Calculated properties

A barium-on-yttrium substitution (site 1 of 2) in hexagonal YGaO3 (space group P6_3cm) (1/6 substitution) was studied in HSE06 hybrid DFT, where its calculated largest gap near EF equals 3.265 eV, its cell spin magnetic moment equals 1 μ_B and its maximum local spin moment equals 0.342 μ_B. Within r2SCAN meta-GGA, In3GaAl2As6 (space group Cm) is found to have a calculated largest gap near EF of 0.847 eV and a calculated HOMO-LUMO energy gap ΔEHL of 0.847 eV.